First-principles data

We ran r2SCAN meta-GGA on the B4 Hf1 Zr1(11-20) surface (#191) (7.9-Å-thick slab) and found that its mean distance to the nearest neighbour is 2.009 Å, its distance between the film's outermost nuclei is 6.512 Å and its shortest distance between two atoms is 1.725 Å. When the Ca1 Ge6 Ru4(001) surface (#121) (9.1-Å-thick slab) is calculated with GGA-PBEsol, the mean distance to the nearest neighbour is 2.479 Å, the distance between the film's outermost nuclei is 8.113 Å and the shortest distance between two atoms is 2.401 Å. We ran HSE06 hybrid DFT on the Br1 Cs2 N3(100) surface (#127) (9.4-Å-thick slab) and found that its mean distance to the nearest neighbour is 2.260 Å, its distance between the film's outermost nuclei is 7.844 Å and its shortest distance between two atoms is 1.163 Å. When the B1 Ca3 Ir2(110) surface (#15) (12.2-Å-thick slab) is calculated with r2SCAN meta-GGA, the mean distance to the nearest neighbour is 2.334 Å, the distance between the film's outermost nuclei is 10.96 Å and the shortest distance between two atoms is 1.895 Å. When the (010) surface of ZnP2 (Pna21) (7.6 Å film) is calculated with r2SCAN meta-GGA, the mean distance to the nearest neighbour is 2.235 Å, the distance between the film's outermost nuclei is 6.656 Å and the shortest distance between two atoms is 2.086 Å. When the (110) surface of Rh5Pd (P4/mmm) (5.7 Å film) is calculated with r2SCAN meta-GGA, the mean distance to the nearest neighbour is 2.630 Å, the distance between the film's outermost nuclei is 3.849 Å and the shortest distance between two atoms is 2.606 Å. When the Co1 Ni1 Sn4(11-20) surface (#166) (8.7-Å-thick slab) is calculated with r2SCAN meta-GGA, the mean distance to the nearest neighbour is 2.608 Å, the distance between the film's outermost nuclei is 6.694 Å and the shortest distance between two atoms is 2.539 Å. When the (11-20) surface of MgPt2Zn2Ga2 (R-3m) (10.8 Å film) is calculated with r2SCAN meta-GGA, the mean distance to the nearest neighbour is 2.540 Å, the distance between the film's outermost nuclei is 9.012 Å and the shortest distance between two atoms is 2.431 Å. We ran r2SCAN meta-GGA on the Al2 Cu1 Sc3(101) surface (#123) (6.1-Å-thick slab) and found that its mean distance to the nearest neighbour is 2.698 Å, its distance between the film's outermost nuclei is 5.393 Å and its shortest distance between two atoms is 2.509 Å. When a 2D slab of S5 Te1 Zr3 (#157) (3 layers thick) is calculated with HSE06+D3, the mean distance to the nearest neighbour is 2.591 Å, the height between the outermost atoms is 16.05 Å and the mean spacing of the layers is 6.369 Å. When the Al2 Ni1 Y1(100) surface (#65) (8.3-Å-thick slab) is calculated with r2SCAN meta-GGA, the mean distance to the nearest neighbour is 2.527 Å, the distance between the film's outermost nuclei is 6.556 Å and the shortest distance between two atoms is 2.356 Å. When a 2D slab of Sc1 Se4 Te1 (#12) (2 layers thick) is calculated with r²SCAN+D3(BJ), the mean distance to the nearest neighbour is 2.701 Å, the height between the outermost atoms is 9.204 Å and the mean spacing of the layers is 5.951 Å. When the Cu5 Ni1(100) surface (#12) (15.0-Å-thick slab) is calculated with r2SCAN meta-GGA, the mean distance to the nearest neighbour is 2.471 Å, the distance between the film's outermost nuclei is 13.70 Å and the shortest distance between two atoms is 2.427 Å. We ran GGA-PBEsol on the Cd1 Hg1 Se5 Zn3(100) surface (#44) (8.2-Å-thick slab) and found that its mean distance to the nearest neighbour is 2.444 Å, its distance between the film's outermost nuclei is 6.976 Å and its shortest distance between two atoms is 2.390 Å. When the Cu2 Ge2 U1(100) surface (#139) (6.0-Å-thick slab) is calculated with GGA-PBEsol, the mean distance to the nearest neighbour is 2.506 Å, the distance between the film's outermost nuclei is 4.265 Å and the shortest distance between two atoms is 2.361 Å. When a sheet of SnGeTe3 (P-31m) (3 layers) is calculated with r²SCAN+rVV10, the mean distance to the nearest neighbour is 2.648 Å, the height between the outermost atoms is 18.42 Å and the mean spacing of the layers is 7.209 Å. We ran r2SCAN meta-GGA on the As1 Ba1 Sb1(010) surface (#11) (8.5-Å-thick slab) and found that its mean distance to the nearest neighbour is 2.857 Å, its distance between the film's outermost nuclei is 6.616 Å and its shortest distance between two atoms is 2.402 Å. When the Cu4 Mg1 P2(001) surface (#136) (7.4-Å-thick slab) is calculated with r2SCAN meta-GGA, the mean distance to the nearest neighbour is 2.301 Å, the distance between the film's outermost nuclei is 5.928 Å and the shortest distance between two atoms is 2.225 Å. When a slab model of the (100) surface of Al3 Au3 La1 (~9 Å thick, indexed on the ordered crystal's axes, outermost Al replaced by Ga) is calculated with GGA-PBEsol, the mean distance to the nearest neighbour is 2.636 Å, the height between the outermost atoms is 6.953 Å and the distance from a replaced site to the nearest atom of the rest of the film is 2.585 Å. We ran r2SCAN meta-GGA on the Al1 Pd4 Sc5(110) surface (#123) (7.0-Å-thick slab) and found that its mean distance to the nearest neighbour is 2.757 Å, its distance between the film's outermost nuclei is 4.819 Å and its shortest distance between two atoms is 2.645 Å. When the Pd2 Rh1 V2(110) surface (#139) (7.6-Å-thick slab) is calculated with r2SCAN meta-GGA, the mean distance to the nearest neighbour is 2.529 Å, the distance between the film's outermost nuclei is 5.965 Å and the shortest distance between two atoms is 2.418 Å. When the Rh3 Ti2 Y1(101) surface (#123) (8.8-Å-thick slab) is calculated with r2SCAN meta-GGA, the mean distance to the nearest neighbour is 2.578 Å, the distance between the film's outermost nuclei is 7.564 Å and the shortest distance between two atoms is 2.408 Å. We ran r²SCAN+D3(BJ) on a sheet of NbCoTe2 (P3m1) (2 layers) and found that its mean distance to the nearest neighbour is 2.495 Å, its height between the outermost atoms is 10.55 Å and its mean spacing of the layers is 6.875 Å. We ran GGA-PBEsol on a (0001)-oriented surface of chrome carbide (Cr3C2) (#167) (9.1-Å-thick slab) and found that its mean distance to the nearest neighbour is 1.896 Å, its distance between the film's outermost nuclei is 8.524 Å and its shortest distance between two atoms is 1.853 Å. When the C1 Nb1 Sn1 V1(11-20) surface (#187) (4.7-Å-thick slab) is calculated with r2SCAN meta-GGA, the mean distance to the nearest neighbour is 2.225 Å, the distance between the film's outermost nuclei is 3.992 Å and the shortest distance between two atoms is 1.981 Å. When the Co1 Ni3(10-10) surface (#166) (4.2-Å-thick slab) is calculated with r2SCAN meta-GGA, the mean distance to the nearest neighbour is 2.372 Å, the distance between the film's outermost nuclei is 3.290 Å and the shortest distance between two atoms is 2.333 Å. When the (100) surface of RuPS (P21/c) (5.3 Å film) is calculated with HSE06 hybrid DFT, the mean distance to the nearest neighbour is 2.197 Å, the distance between the film's outermost nuclei is 3.340 Å and the shortest distance between two atoms is 2.185 Å. We ran r2SCAN meta-GGA on the (110) surface of Ag3Cu7 (Pmmm) (4.0 Å film) and found that its mean distance to the nearest neighbour is 2.512 Å and its shortest distance between two atoms is 2.442 Å. When the O1 Sb1 Y1 Zn1(100) surface (#129) (8.1-Å-thick slab) is calculated with r2SCAN meta-GGA, the mean distance to the nearest neighbour is 2.375 Å, the distance between the film's outermost nuclei is 6.609 Å and the shortest distance between two atoms is 2.098 Å. When a 2D slab of 1T-hafnium diselenide (1-layer) is calculated with r²SCAN+D3(BJ), the mean distance to the nearest neighbour is 2.666 Å, the height between the outermost atoms is 3.104 Å and the lattice constant a is 3.754 Å. When the Mg1 Ni1 O3(001) surface (#62) (4.9-Å-thick slab) is calculated with r2SCAN meta-GGA, the mean distance to the nearest neighbour is 1.853 Å, the distance between the film's outermost nuclei is 4.069 Å and the shortest distance between two atoms is 1.763 Å. We ran r2SCAN meta-GGA on the Bi3 C2 Sc6(101) surface (#139) (4.3-Å-thick slab) and found that its mean distance to the nearest neighbour is 2.370 Å, its distance between the film's outermost nuclei is 3.131 Å and its shortest distance between two atoms is 2.088 Å.